Computed values

| Formula | System | Theory | Remark | Highest harmonic frequency from a partial Hessian of the defect atoms only [cm-1] | net Bader charge of that fluorine atom [e] |
|---|---|---|---|---|---|
| F on O's site in amorphous InGaZnO4 of low density (5.53 g/cm³) | charge +1, as a fluoride ion, with F bonded to Ga at 1.91 Å, Zn at 2.07 Å, In at 2.45 Å | r2SCAN | a learned potential made the glass | 441 | -0.80 |